- Hf<sub>2</sub>InN (R-3m): DFT (r2SCAN) states at the Fermi level per eV per atom of its element (Hf 5d) 0.55, states at the Fermi level per eV per atom of its element (In 5s) 0.019, states at the Fermi level per eV per atom of its element (In 5p) 0.14, states at the Fermi level per eV per atom of its element (N 2p) 0.062
- Ca<sub>3</sub>PdZn<sub>3</sub> (C2/m): DFT (r2SCAN) states at the Fermi level per eV per atom of its element (Ca 3d) 0.55, states at the Fermi level per eV per atom of its element (Pd 4d) 0.11, states at the Fermi level per eV per atom of its element (Zn 3d) 0.006
- LiSc<sub>2</sub>MgHg<sub>4</sub> (R-3m): DFT (r2SCAN) states at the Fermi level per eV per atom of its element (Sc 3d) 0.78, states at the Fermi level per eV per atom of its element (Hg 5d) 0.017
- FeCoAl<sub>2</sub> (P4/mmm): DFT (r2SCAN) states at the Fermi level per eV per atom of its element (Fe 3d) 0.58, states at the Fermi level per eV per atom of its element (Co 3d) 0.21, states at the Fermi level per eV per atom of its element (Al 3p) 0.089
- La<sub>4</sub>Ni<sub>3</sub>Si (Pmm2): DFT (r2SCAN) states at the Fermi level per eV per atom of its element (La 5d) 0.89, states at the Fermi level per eV per atom of its element (La 4f) 0.076, states at the Fermi level per eV per atom of its element (Ni 3d) 0.50, states at the Fermi level per eV per atom of its element (Si 3p) 0.26
- CaSi2 (P4332): DFT (r2SCAN) states at the Fermi level per eV per atom of its element (Ca 3d) 0.15, states at the Fermi level per eV per atom of its element (Si 3p) 0.17
- Ag<sub>2</sub>CdSnS<sub>4</sub> (Pm): r²SCAN+rVV10 states at the Fermi level per eV per atom of its element (Ag 4d) 0.011, states at the Fermi level per eV per atom of its element (Cd 4d) 0.003, states at the Fermi level per eV per atom of its element (Sn 5s) 0.002, states at the Fermi level per eV per atom of its element (Sn 5p) 0.003, states at the Fermi level per eV per atom of its element (S 3p) 0.020
- Fe3Si (Pm-3m): DFT (r2SCAN) states at the Fermi level per eV per atom of its element (Fe 3d) 0.47, states at the Fermi level per eV per atom of its element (Si 3p) 0.31
- ScHf3Mo8 (R3m): DFT (r2SCAN) states at the Fermi level per eV per atom of its element (Sc 3d) 0.44, states at the Fermi level per eV per atom of its element (Hf 5d) 0.48, states at the Fermi level per eV per atom of its element (Mo 4d) 0.46
- Sr<sub>2</sub>Cu<sub>3</sub>Zn (Fmmm): DFT (r2SCAN) states at the Fermi level per eV per atom of its element (Sr 4d) 0.57, states at the Fermi level per eV per atom of its element (Cu 3d) 0.068, states at the Fermi level per eV per atom of its element (Zn 3d) 0.006
- Y<sub>4</sub>MgRuZn<sub>2</sub> (R-3m): DFT (r2SCAN) states at the Fermi level per eV per atom of its element (Y 4d) 0.76, states at the Fermi level per eV per atom of its element (Ru 4d) 0.30, states at the Fermi level per eV per atom of its element (Zn 3d) 0.010
- SnIrO<sub>4</sub> (Cmmm): DFT (r2SCAN) states at the Fermi level per eV per atom of its element (Sn 5s) 0.006, states at the Fermi level per eV per atom of its element (Sn 5p) 0.009, states at the Fermi level per eV per atom of its element (Ir 5d) 0.50, states at the Fermi level per eV per atom of its element (O 2p) 0.075